Relaxed structures from a DFT study of C2 adsorbed on Al/Ru-terminated RuAl(110)

They can include metastable forms and reference structures, such as a clean host or a free molecule. Learned potentials proposed many of the starting structures, and made any amorphous part.

A slab (Al32C2Ru32), relaxed in rev-vdW-DF2 with the first 32 atoms held:
66
Lattice="10.3674 0 0 -3.4558 9.7744 0 0 0 20" pbc="T T F"
Ru 0.864 1.222 6
Al 3.456 1.222 6
Ru 6.048 1.222 6
Al 8.639 1.222 6
Al 0 3.665 6
Ru 2.592 3.665 6
Al 5.184 3.665 6
Ru 7.776 3.665 6
Ru -0.864 6.109 6
Al 1.728 6.109 6
Ru 4.32 6.109 6
Al 6.912 6.109 6
Al -1.728 8.553 6
Ru 0.864 8.553 6
Al 3.456 8.553 6
Ru 6.048 8.553 6
Al 0 0 8.116
Ru 2.592 0 8.116
Al 5.184 0 8.116
Ru 7.776 0 8.116
Ru -0.864 2.444 8.116
Al 1.728 2.444 8.116
Ru 4.32 2.444 8.116
Al 6.912 2.444 8.116
Al -1.728 4.887 8.116
Ru 0.864 4.887 8.116
Al 3.456 4.887 8.116
Ru 6.048 4.887 8.116
Ru -2.592 7.331 8.116
Al 0 7.331 8.116
Ru 2.592 7.331 8.116
Al 5.184 7.331 8.116
Ru 0.864 1.222 10.203
Al 3.457 1.239 10.227
Al 8.638 1.205 10.227
Al -0.003 3.666 10.209
Ru 2.586 3.67 10.206
Al 5.168 3.658 10.227
Ru 7.779 3.671 10.202
Ru -0.864 6.109 10.209
Al 1.726 6.112 10.209
Ru 4.32 6.109 10.203
Al 6.913 6.106 10.209
Ru 0.86 8.548 10.202
Ru 6.053 8.549 10.206
Al -1.725 8.552 10.209
Al 3.471 8.56 10.227
Ru 6.048 1.222 10.259
Ru -0.831 2.451 12.291
Al 1.725 2.456 12.321
Al 6.969 2.525 12.32
Ru 0.847 4.899 12.298
Al 3.443 4.886 12.321
Ru 6.043 4.921 12.291
Al 8.637 4.884 12.347
Ru -2.575 7.319 12.298
Al 0.003 7.335 12.347
Ru 2.596 7.298 12.29
Al 5.196 7.332 12.321
Al 1.67 9.693 12.32
Ru -0.897 9.768 12.29
Al 6.914 9.763 12.321
Ru 4.289 2.465 12.42
Ru 4.35 9.753 12.42
C 6.588 0.84 13.666
C 5.507 1.604 13.666

A slab (Al32C2Ru32), relaxed in rev-vdW-DF2 with the first 32 atoms held:
66
Lattice="10.3674 0 0 -3.4558 9.7744 0 0 0 20" pbc="T T F"
Ru 0.864 1.222 6
Al 3.456 1.222 6
Ru 6.048 1.222 6
Al 8.639 1.222 6
Al 0 3.665 6
Ru 2.592 3.665 6
Al 5.184 3.665 6
Ru 7.776 3.665 6
Ru -0.864 6.109 6
Al 1.728 6.109 6
Ru 4.32 6.109 6
Al 6.912 6.109 6
Al -1.728 8.553 6
Ru 0.864 8.553 6
Al 3.456 8.553 6
Ru 6.048 8.553 6
Al 0 0 8.116
Ru 2.592 0 8.116
Al 5.184 0 8.116
Ru 7.776 0 8.116
Ru -0.864 2.444 8.116
Al 1.728 2.444 8.116
Ru 4.32 2.444 8.116
Al 6.912 2.444 8.116
Al -1.728 4.887 8.116
Ru 0.864 4.887 8.116
Al 3.456 4.887 8.116
Ru 6.048 4.887 8.116
Ru -2.592 7.331 8.116
Al 0 7.331 8.116
Ru 2.592 7.331 8.116
Al 5.184 7.331 8.116
Ru 0.862 1.222 10.198
Al 3.443 1.203 10.164
Al 8.646 1.217 10.202
Al 0 3.665 10.206
Al 5.184 3.665 10.212
Ru -0.862 6.109 10.198
Al 1.722 6.113 10.202
Al 6.925 6.128 10.163
Al -1.728 8.553 10.238
Ru 0.865 8.55 10.198
Al 3.456 8.553 10.206
Ru 6.047 8.555 10.198
Ru 6.048 1.248 10.251
Ru 2.617 3.674 10.251
Ru 7.751 3.656 10.251
Ru 4.32 6.083 10.251
Ru 2.646 0.077 12.306
Ru -0.827 2.401 12.296
Al 1.688 2.485 12.321
Al -1.687 4.846 12.321
Ru 0.827 4.93 12.296
Ru 7.721 7.254 12.305
Al -0.063 7.376 12.344
Ru 2.539 7.351 12.296
Al 5.131 7.355 12.321
Al -3.393 9.73 12.344
Al 1.78 9.75 12.321
Ru 4.373 9.754 12.296
Ru 4.283 2.391 12.352
Al 7.026 2.362 12.437
Ru 6.085 4.94 12.352
Al 3.342 4.968 12.437
C 5.731 3.278 13.611
C 4.637 4.053 13.611

A slab (Al32C2Ru32), relaxed in rev-vdW-DF2 with the first 32 atoms held:
66
Lattice="10.3674 0 0 -3.4558 9.7744 0 0 0 20" pbc="T T F"
Ru 0.864 1.222 6
Al 3.456 1.222 6
Ru 6.048 1.222 6
Al 8.639 1.222 6
Al 0 3.665 6
Ru 2.592 3.665 6
Al 5.184 3.665 6
Ru 7.776 3.665 6
Ru -0.864 6.109 6
Al 1.728 6.109 6
Ru 4.32 6.109 6
Al 6.912 6.109 6
Al -1.728 8.553 6
Ru 0.864 8.553 6
Al 3.456 8.553 6
Ru 6.048 8.553 6
Al 0 0 8.116
Ru 2.592 0 8.116
Al 5.184 0 8.116
Ru 7.776 0 8.116
Ru -0.864 2.444 8.116
Al 1.728 2.444 8.116
Ru 4.32 2.444 8.116
Al 6.912 2.444 8.116
Al -1.728 4.887 8.116
Ru 0.864 4.887 8.116
Al 3.456 4.887 8.116
Ru 6.048 4.887 8.116
Ru -2.592 7.331 8.116
Al 0 7.331 8.116
Ru 2.592 7.331 8.116
Al 5.184 7.331 8.116
Ru 0.878 1.232 10.229
Al 3.452 1.201 10.245
Ru 6.049 1.235 10.213
Al 8.66 1.234 10.214
Al 0.024 3.68 10.241
Ru 2.599 3.661 10.239
Al 5.192 3.678 10.206
Ru 7.784 3.661 10.209
Ru -0.907 6.079 10.152
Al 1.707 6.097 10.236
Ru 4.287 6.128 10.21
Al 6.871 6.074 10.177
Ru 6.069 8.549 10.221
Al -1.722 8.598 10.208
Ru 0.885 8.55 10.231
Al 3.478 8.592 10.188
Al -0.446 7.262 12.159
Ru 7.534 7.336 12.248
Ru 7.864 0.034 12.293
Ru -0.819 2.491 12.317
Ru 4.345 2.471 12.301
Al 3.468 4.891 12.302
Ru 6.047 4.88 12.313
Al 8.617 4.873 12.345
Ru 2.591 7.402 12.312
Al 0.099 0.068 12.376
Al 5.312 0.097 12.419
Al 6.951 2.447 12.357
Al 1.75 2.468 12.364
Al 5.067 7.312 12.358
Ru -0.709 9.709 12.42
Ru 0.862 5.109 12.51
C 0.825 8.293 13.369
C 1.042 6.936 13.483

A slab (Al32C2Ru32), relaxed in rev-vdW-DF2 with the first 32 atoms held:
66
Lattice="10.3674 0 0 -3.4558 9.7744 0 0 0 20" pbc="T T F"
Ru 0.864 1.222 6
Al 3.456 1.222 6
Ru 6.048 1.222 6
Al 8.639 1.222 6
Al 0 3.665 6
Ru 2.592 3.665 6
Al 5.184 3.665 6
Ru 7.776 3.665 6
Ru -0.864 6.109 6
Al 1.728 6.109 6
Ru 4.32 6.109 6
Al 6.912 6.109 6
Al -1.728 8.553 6
Ru 0.864 8.553 6
Al 3.456 8.553 6
Ru 6.048 8.553 6
Al 0 0 8.116
Ru 2.592 0 8.116
Al 5.184 0 8.116
Ru 7.776 0 8.116
Ru -0.864 2.444 8.116
Al 1.728 2.444 8.116
Ru 4.32 2.444 8.116
Al 6.912 2.444 8.116
Al -1.728 4.887 8.116
Ru 0.864 4.887 8.116
Al 3.456 4.887 8.116
Ru 6.048 4.887 8.116
Ru -2.592 7.331 8.116
Al 0 7.331 8.116
Ru 2.592 7.331 8.116
Al 5.184 7.331 8.116
Ru 0.831 1.241 10.21
Al 3.415 1.187 10.178
Ru 6.004 1.192 10.152
Al 8.618 1.21 10.238
Al 0.022 3.704 10.189
Ru 2.613 3.662 10.22
Al 5.189 3.711 10.209
Ru 7.796 3.664 10.23
Ru -0.863 6.122 10.213
Al 1.748 6.121 10.215
Ru 4.332 6.12 10.228
Al 6.907 6.089 10.246
Ru 0.873 8.549 10.209
Ru 6.054 8.549 10.239
Al -1.72 8.565 10.207
Al 3.479 8.568 10.241
Ru 4.08 2.448 12.25
Al 6.467 2.374 12.157
Al 0.011 0.005 12.302
Ru -0.864 2.515 12.312
Ru 0.951 4.921 12.293
Ru -2.566 7.359 12.303
Ru 2.638 7.379 12.318
Ru -0.865 9.767 12.315
Al 1.705 9.761 12.345
Al 1.612 2.425 12.359
Ru 6.202 4.823 12.419
Al -1.6 4.986 12.422
Al 3.554 4.955 12.375
Al 0.04 7.334 12.356
Al 5.207 7.354 12.364
Ru 7.772 0.222 12.511
C 7.736 3.407 13.368
C 7.953 2.05 13.483
